Computed values

Task: estimate the r2SCAN on r2SCAN+rVV10 geometries result for a Si atom (in ISi; bonded to I, and to 3 Cu of the surface) of reacted SiI4 (split into ISi (on Cu) and 3 × I (on Cu)) on adsorbate-free Cu (111) facet (1.14 nm⁻² coverage) (remark: other products may be lower).
Answer: Bader charge of Si (ground state) 0.74 e, Bader charge of Si (with the core hole, counting its charge) -0.18 e and adsorbate's gain of Bader electrons with the core hole (which overstates the charge transfer) 1.53

Q: What does r2SCAN with half a core hole give for an O atom (neighbours Ga at 1.83 Å (which has 4 O), Ga at 1.83 Å (4 O), In at 2.27 Å (6 O)) in In-Ga-O in the amorphous phase (In:Ga at. ratio 1:1) (defect-free quenched configuration #3, spectral broadening 1 eV, measured ZnO peak used as the energy calibration standard) (remark: such values missed their lab check; a learned potential made the glass)?
A: The onset of the O K-edge absorption (where the cross-section reaches 0.25 Mb) is 532.26 eV, the centroid of the O K-edge absorption (over 528 to 548 eV) is 539.03 eV, the peak energy of the O K-edge absorption (1st of 4 peaks) is 535.3 eV, the peak energy of the O K-edge absorption (2nd of 4 peaks) is 537.0 eV, the peak energy of the O K-edge absorption (3rd of 4 peaks) is 540.0 eV and the peak energy of the O K-edge absorption (4th of 4 peaks) is 544.7 eV.

Task: estimate the r2SCAN+rVV10 + transition-state theory with a kT/h prefactor result for V_O near the a-HfO2/a-InGa3Zn2O8 interface (2.6 Å into the amorphous InGa3Zn2O8 from interface 2, total charge 0, reaction: the O vacancy + H2 → 2 H on its cations) (remark: one path at one site in one model; the H2 is bound to the site; not checked against measurements).
Answer: log10 of the zero-point-corrected forward rate per second (at 125 °C) 9.5, log10 of the zero-point-corrected forward rate per second (at 400 °C) 11.1, log10 of the zero-point-corrected reverse rate per second (at 125 °C) -1.1 and log10 of the zero-point-corrected reverse rate per second (at 400 °C) 4.9

Q: What does PBE0-D3(BJ)/SMD//B3LYP-D4 give for the aqueous cleavage of the Hf-O bond of Hf(OH)3-OHf(OH)3 (a cluster model of HfO2) by oxalic acid (3 extra explicit H2O, [etchant] = 1 M, incoming ligand coordinates to the metal first) (remark: this method missed its lab check; includes the metal's uptake of water; the metal may hold too few waters; forms with a further bridge, which can be much lower, were left out)?
A: The Gibbs energy of the reactant complex relative to the separated reactants (25 °C) is -91.9 kJ/mol, the Gibbs energy of the first transition state relative to the separated reactants (Hf-O forms, 25 °C) is -75.0 kJ/mol, the Gibbs energy of the first intermediate relative to the separated reactants (with the bond whole and a new group other than water on the metal, 25 °C) is -106.9 kJ/mol, the Gibbs energy of the second transition state relative to the separated reactants (Hf-O forms, 25 °C) is -76.1 kJ/mol, the Gibbs energy of the second intermediate relative to the separated reactants (with the bond whole and a new group other than water on the metal, 25 °C) is -134.7 kJ/mol and the Gibbs energy of the product complex relative to the separated reactants (25 °C) is -116.8 kJ/mol.

Task: estimate the PBEsol ΔSCF on r2SCAN+rVV10 geometries result for a C atom (bonded to 3 H and N; one of 8 alike) of intact adsorbed Zr(NMe2)4 on bare Ru(0001) (coverage 0.99 per nm²) (remark: its lab check passed, but had no case like this).
Answer: core-level C 1s binding energy (from the Fermi level, calibrated to one measured line) 285.35 eV

Task: estimate the HSE06 ΔSCF on r2SCAN+rVV10 geometries result for an O atom (in C6H17HfN2O; bonded to H and Hf; accepting an H bond from O) of the adsorbed product of the step O-Hf(NEtMe)3* + H2O → O-Hf(NEtMe)2(OH)* + HNEtMe (earlier: Hf(NEtMe)4 binds at O-H and loses NEtMe as HNEtMe) on α-cristobalite SiO2(101) with 4.9 single silanols per nm² (coverage 0.61 per nm²) (remark: its lab check passed, but had no case like this; the product may have lower forms).
Answer: core-level O 1s binding energy (from the vacuum level of the adsorbate-free surface, calibrated to one measured line) 537.10 eV and core-level O 1s binding-energy shift (relative to the substrate's own line) -0.85 eV

Task: estimate the scalar-relativistic Hartree-Fock result for an isolated pair of neutral Fe and Te atoms (lowest electronic state found, relative to the separate atoms) (remark: not checked against measurements).
Answer: interaction energy (2.2 Å apart) 0.200 eV

Q: What does ωB97X-D3(BJ) give for gaseous CFCl3 (name: trichlorofluoromethane)?
A: The Hirshfeld charge on the C atom is 0.10 e, the Hirshfeld charge on the F atom is -0.07 e and the Hirshfeld charge on each Cl atom is -0.01 e.

Task: estimate the r2SCAN+rVV10 result for tricarbonyl(trimethylenemethane)ruthenium adsorbed on a full inhibitor layer of bis(dimethylamino)dimethylsilane (bound by SiMe2(NMe2)2 + H* → SiC4H12N* + C2H7N; 1.8 per nm²) on amorphous Al2O3 with 7.2 OH per nm² (1.11 nm² cell) (remark: one patch of a glass that a learned potential made; the slab has a lower form).
Answer: shortest distance from the molecule's H to an inhibitor's C 2.71 Å, height of the precursor's Ru above the undisturbed layer's top heavy atom 2.3 Å and net Bader charge of the adsorbed molecule -0.01 e

Task: estimate the harmonic transition-state theory on optB88-vdW//rev-vdW-DF2 result for H2O* dissociation to OH* + H* at the (110) surface of tungsten (remark: the same calculation in rev-vdW-DF2 missed its lab check on barriers).
Answer: log10 of the forward rate constant in s⁻¹ (200 °C) 8.7, log10 of the forward rate constant in s⁻¹ (300 °C) 9.3, log10 of the forward rate constant in s⁻¹ (400 °C) 9.8, log10 of the backward rate constant in s⁻¹ (300 °C, per site at unit coverages) -1.9 and log10 of the reaction probability per collision from the gas (300 °C) -0.3

Task: estimate the DFT (r2SCAN) result for an O atom (bonded to 3 Zn; to 4 Zn without the defect; 2.97 Å from the defect) at an O vacancy holding one H (charge +1; as H on metal; the missing O was bonded to 1 Ga and 3 Zn; nearest metals Ga at 1.7 Å, Zn at 1.9 Å, Zn at 2.5 Å, Zn at 2.6 Å and Zn at 3.2 Å) in a-In–Ga–Zn–O with cation ratio In:Ga:Zn = 1:1:4 (remark: such values missed their lab check; a learned potential made the glass; includes a lasting rearrangement of the glass).
Answer: quadrupole coupling C_Q of ¹⁷O 4.13 MHz and field-gradient asymmetry η 0.32

Task: estimate the DFT (r2SCAN) result for the coherent twin boundary with (111) as the twin plane in AuCu3 (Pm-3m) (remark: rough).
Answer: expansion normal to the fault 0.01 Å

Q: What does r2SCAN-D4//ωB97X-D3(BJ) give for the gas-phase dissociative ionization e⁻ + ZrCl3(NEtMe) → ZrCl3 + NEtMe⁺ (rearranged) + 2 e⁻ (remark: not checked against measurements)?
A: The thermochemical threshold energy at 0 K is 9.07 eV.

Q: What does rev-vdW-DF2 give for decomposition of surface-bound CHNH2 to CHNH* and H* on Ru/Si-terminated CsCl-type RuSi (110) (remark: this method missed its lab check)?
A: The activation barrier from the adsorbed reactant is 1.15 eV.

Task: estimate the r2SCAN-D4//PBE0-D3(BJ) result for the gas-phase reaction TaCl → Ta + Cl (remark: spin-orbit coupling is treated only roughly; a ground state's spin is unsure).
Answer: bond dissociation enthalpy at 298 K 439.6 kJ/mol

Task: estimate the LC-ωPBE-D3(BJ)/SMD//B3LYP-D4 result for the Si-O bond-breaking step in the wet etch of Si(CH3)(OH)2-OSiH3 (low-k organosilicate glass cluster model) by aqueous HF with HCl (extra explicit H2O: 3, etchant: 1 mol/L, preassociated, mechanism: associative) (remark: this method missed its lab check).
Answer: Gibbs energy of the product complex relative to the separated reactants (25 °C) 8.9 kJ/mol

Task: estimate the HSE06 on r2SCAN geometries result for an O atom (neighbours Ga at 1.88 Å (which has 4 O), In at 2.05 Å (5 O), In at 2.18 Å (4 O); 2.8 Å from the defect) at an O vacancy (charge +1; the missing O was bonded to 3 In and 1 Zn; nearest metals Zn at 1.9 Å, In at 2.1 Å, In at 2.4 Å, In at 2.7 Å and Zn at 3.6 Å) in a-In–Ga–Zn–O with cation ratio In:Ga:Zn = 1:1:2 (remark: a learned potential made the glass; it may ionize in a larger cell; this form is never the stable one in HSE06).
Answer: net s spin on the atom (in its PAW sphere) 0.015 electrons and net p spin on the atom (in its PAW sphere) 0.052 electrons

Q: What does r2SCAN molecular dynamics give for one impact of a neutral 15 eV Ar atom on Cl-Si(100)(2×1) with one Si-Cl bond on each dimer atom (incident along the normal, aimed at a point 0.1 Å from the middle of the widest gap between the top atoms, on a line that passes 1.90 Å from Si 1.2 Å below the top and 0.15 Å from Si 2.5 Å below the top, slab at 0 K, depths below the host's highest atom, negative above it) (remark: one trajectory, not a mean)?
A: The distance from the projectile to its nearest atom (at 1.3 fs) is 3.73 Å, the distance from the projectile to its nearest atom (at 8.9 fs) is 3.29 Å, the distance from the projectile to its nearest atom (at 16.6 fs) is 2.94 Å, the distance from the projectile to its nearest atom (at 24.4 fs) is 2.71 Å, the distance from the projectile to its nearest atom (at 32.3 fs) is 2.66 Å and the distance from the projectile to its nearest atom (at 40.4 fs) is 2.80 Å.

Task: estimate the r2SCAN on HSE06 geometries result for Cu on Zr's site in monoclinic ZrO2 (P21/c) (charge 0, spin 1/2, about C1 symmetry, nucleus: O with 2 Zr at 2.08 to 2.11 Å and 1 O at 2.38 Å, with the most spin) (remark: in a test radical the isotropic part was over 25% off the all-electron value).
Answer: isotropic ¹⁷O hyperfine coupling a -87.7 MHz and axial ¹⁷O hyperfine coupling b (A∥ = a + 2b) -113 MHz

Task: estimate the PBE0-D3(BJ)//ωB97X-D3(BJ) result for the gas-phase ion-pair formation e⁻ + Ni(MeCp)(allyl) → Ni(MeCp)⁺ + allyl⁻ + e⁻ (remark: not checked against measurements; the double hybrid and the other functionals disagree; a ground state's spin is unsure).
Answer: thermochemical threshold energy at 0 K 9.11 eV

Task: estimate the r2SCAN+rVV10 result for the reaction C6H6 → C6H5* + H* (by C-H scission) on bare (110) face of molybdenum (lateral cell area: 1.12 nm²) (remark: not checked against measurements).
Answer: reaction energy (from the separated reactants to the adsorbed products) -2.82 eV

Q: What does r2SCAN-D4//ωB97X-D3(BJ) give for the gas-phase ion-pair formation e⁻ + ZnEt(NHMe) → ZnEt⁻ + NHMe⁺ (rearranged) + e⁻ (remark: not checked against measurements)?
A: The thermochemical threshold energy at 0 K is 8.47 eV.

Task: estimate the optB88-vdW//rev-vdW-DF2 result for cyclo[CH2CH2CH2CHCHCH] adsorbed on N/Ti-terminated TiN(100) (remark: the same calculation in rev-vdW-DF2 missed its lab check).
Answer: formation energy (against CH4(g) and H2(g)) 4.72 eV

Q: What does r2SCAN + Boltzmann transport with a constant relaxation time give for NaPd3H2 (Cmmm) (r2SCAN structure, axes c < a < b) (remark: this method missed its lab check on Hall coefficients for a constant mean free path; the mean Hall coefficient's sign depends on the scattering that is assumed; so anisotropic that a polycrystal's value can lie far from the mean)?
A: The ordinary weak-field Hall coefficient at 295 K (negative if electron-like) (field along a) is -2.24 ×10⁻¹⁰ m³/C, the ordinary weak-field Hall coefficient at 295 K (negative if electron-like) (field along b) is -2.13 ×10⁻¹⁰ m³/C, the ordinary weak-field Hall coefficient at 295 K (negative if electron-like) (field along c) is -0.667 ×10⁻¹⁰ m³/C and the ordinary weak-field Hall coefficient at 295 K (negative if electron-like) (averaged over directions) is -1.68 ×10⁻¹⁰ m³/C.